Computed values

[LDA+SOC] tetragonal CuInSb (space group I4mm, #107), in the AgInSb lattice: DOS near E_F (about ±0.2 eV) = 0.459 states/eV per atom
[r²SCAN] monoclinic ordered Ga2S2Se0.5Te0.5 (space group C2/m, #12), pressure: 12 GPa: DOS near E_F (about ±0.2 eV) = 0.378 states/eV per atom